First-principles data

formula; symmetry; system; theory; remark; result
BiCuO2; Immm, orthorhombic; -1.5% (010) biaxial strain; PET-MAD-S 1.6 (machine-learned potential); -; "E_strain 4.289 meV per atom; avg. in-plane stress (+ = tension) -2.926 GPa"
MnCoNi6; Pmm2; +4.5% uniaxial strain along [001]; MEAM (force field); -; "E_strain 14.93 meV per atom; σ (uniaxial, tension positive) 9.231 GPa"
BN; F-43m; +1% biaxial strain in the (001) plane; CHGNet 0.3.0 (machine-learned potential); -; "E_strain 1.760 meV per atom; avg. in-plane stress (+ = tension) 4.889 GPa"
Sc4InN5; R-3m; +1.6% biaxial strain in the (0001) plane, other dimensions held; SevenNet-0 (machine-learned potential); -; "E_strain 8.083 meV per atom; avg. in-plane stress (+ = tension) 6.809 GPa"
TiO2(B); C2/m; +1.5% biaxial strain in the (100) plane; GFN1-xTB (tight binding); -; "E_strain 3.552 meV per atom; avg. in-plane stress (+ = tension) 3.500 GPa"
SnSi4; R3m; +1.2% biaxial strain in the (0001) plane; SevenNet-0 (machine-learned potential); -; "E_strain 2.485 meV per atom; avg. in-plane stress (+ = tension) 1.462 GPa"
LiBO2 (lithium metaborate); P21/c, monoclinic; under uniaxial strain of -2.25% in the [001] direction, other dimensions fixed; CHGNet 0.3.0 (machine-learned potential); -; "E_strain 0.599 meV per atom; σ (uniaxial, tension positive) -0.896 GPa"
Nb5C2N3; R-3m, rhombohedral; (10-10)-plane biaxial strain: +3%, cell clamped out of plane; PET-OMAD-S (machine-learned potential); -; "E_strain 36.02 meV per atom; avg. in-plane stress (+ = tension) 16.76 GPa"
VKRb2F6; Fm-3m, cubic; under uniaxial strain of -3.6% in the [111] direction, other dimensions fixed; PET-OMat-S (machine-learned potential); -; "E_strain 3.936 meV per atom; σ (uniaxial, tension positive) -1.954 GPa"
WTi; Cmmm, orthorhombic; -2% (001) biaxial strain; revPBE; doubtful; E_strain 13.04 meV per atom
Cu7Ni; Fm-3m, cubic; (001)-plane biaxial strain: +2%, cell clamped out of plane; GFN1-xTB (tight binding); -; "E_strain 5.828 meV per atom; avg. in-plane stress (+ = tension) 2.764 GPa"
MoHfN2; P-6m2, hexagonal; +1.6% (10-10) biaxial strain; MACE-MPA-0 (machine-learned potential); -; "E_strain 9.322 meV per atom; avg. in-plane stress (+ = tension) 8.262 GPa"
V3Al3N8; P-6, hexagonal; -0.8% uniaxial deformation along [1-100]; GGA-PBEsol; -; "E_strain 0.265 meV per atom; σ (uniaxial, tension positive) -0.827 GPa"
Ga3NO3; P63/m, hexagonal; -0.5% (0001) biaxial strain; GFN1-xTB (tight binding); -; "E_strain 0.406 meV per atom; avg. in-plane stress (+ = tension) -0.948 GPa"
MoSSe; -; atomically thin sheet, +1.5% in-plane biaxial strain; r²SCAN; -; "E_strain 6.281 meV per atom; avg. in-plane σ2D (tension > 0) 2.263 N/m"
GaAlP2; R3m; +3% biaxial strain in the (11-20) plane; GFN1-xTB (tight binding); -; "E_strain 16.85 meV per atom; avg. in-plane stress (+ = tension) 3.938 GPa"
ordered In0.5Sc0.5N; Pna21, orthorhombic; -1.2% uniaxial deformation along [100]; GGA-PBEsol; -; "E_strain 0.783 meV per atom; σ (uniaxial, tension positive) -1.388 GPa"
MoS2 (molybdenum disulphide); -; atomically thin sheet, uniaxially strained in-plane by +1.6%, normal to a shortest lattice vector; PET-OMAD-S (machine-learned potential); -; "E_strain 2.240 meV per atom; 2D uniaxial stress σ (positive in tension) 1.720 N/m"
ordered Mg0.5Zn0.5O; R3m, rhombohedral; +1.6% (0001) biaxial strain; PET-MAD-S 1.6 (machine-learned potential); -; "E_strain 4.677 meV per atom; avg. in-plane stress (+ = tension) 3.995 GPa"
ordered Sn0.25Si0.25Ge0.5; P3m1, trigonal; under uniaxial strain of +2.4% in the [11-20] direction, other dimensions fixed; GFN1-xTB (tight binding); -; "E_strain 4.647 meV per atom; σ (uniaxial, tension positive) 2.337 GPa"
SnGeSi4O12; C2; -1.6% biaxial strain in the (001) plane; RPBE; doubtful: it includes the strain energy of another functional's geometry; E_strain 3.782 meV per atom
hcp elemental silver; -; -3.6% (0001) biaxial strain; GFN1-xTB (tight binding); -; "E_strain 25.08 meV per atom; avg. in-plane stress (+ = tension) -6.645 GPa"
C40 vanadium disilicide; P6222, hexagonal; +3% (0001) biaxial strain; PET-OMAD-S (machine-learned potential); -; "E_strain 23.66 meV per atom; avg. in-plane stress (+ = tension) 9.520 GPa"
AlGaO3; P21, monoclinic; under uniaxial strain of +1.5% in the [100] direction, other dimensions fixed; PET-MAD-S 1.6 (machine-learned potential); -; "E_strain 1.144 meV per atom; σ (uniaxial, tension positive) 1.795 GPa"